DFT results

## KNaPtTe₂ (#36)
r2SCAN+rVV10 results
shear modulus G: 14 GPa
Young's modulus: 35 GPa

## AsS₂ (#4)
r2SCAN+rVV10 results
shear modulus G: 12 GPa
Young's modulus: 30 GPa

## Mg4Te3S (P-43m)
r2SCAN+rVV10 results
shear modulus G: 15 GPa
Young's modulus: 39 GPa

## olivine Cd₂GeO₄
r2SCAN+rVV10 results
shear modulus G: 39 GPa
Young's modulus: 105 GPa

## Ag₃SnTe₃ (#148)
r²SCAN results
shear modulus G: 16 GPa
Young's modulus: 41 GPa

## Ti6CSe2 (C2/m)
r²SCAN results
shear modulus G: 73 GPa
Young's modulus: 189 GPa

## La₃SbSe₂ (#71)
GGA-PBEsol results
shear modulus G: 35 GPa
Young's modulus: 90 GPa

## CaNb₄VO₁₂ (#1)
r2SCAN+U results
shear modulus G: 56 GPa
Young's modulus: 144 GPa

## MgZn₄Te₅ (#82)
r²SCAN results
shear modulus G: 22 GPa
Young's modulus: 57 GPa

## Cs2Zn3F8 (C2/m)
r²SCAN results
shear modulus G: 12 GPa
Young's modulus: 34 GPa

## LiYbSb (#62)
r2SCAN+rVV10 results
shear modulus G: 34 GPa
Young's modulus: 81 GPa

## Hf5C4N (Immm)
r²SCAN results
shear modulus G: 205 GPa
Young's modulus: 484 GPa

## TaFeB₃ (#63)
r²SCAN results
shear modulus G: 213 GPa
Young's modulus: 505 GPa

## Sr₃Ga₂O₆ (#148)
r²SCAN results
shear modulus G: 41 GPa
Young's modulus: 108 GPa

## ScInTe₂ (#166)
r²SCAN results
shear modulus G: 23 GPa
Young's modulus: 56 GPa

## Cu2ZnGeTe2S2 (C2)
r2SCAN+rVV10 results
shear modulus G: 31 GPa
Young's modulus: 81 GPa